First-principles data

| compound | space group | method | remark | energy relative to the composition-weighted average of RuNi₅ and RuPt₅ in their Amm2 forms [meV/atom] |
|---|---|---|---|---|
| orthorhombic RuNi₃Pt₂ | Amm2 | r²SCAN | doubtful: a missing or small moment may come from starting with too little spin, or none | -74.90 |
| orthorhombic RuNi₂Pt₃ | Amm2 | HSE06 | doubtful: it includes the strain energy of another functional's geometry | -250.7 |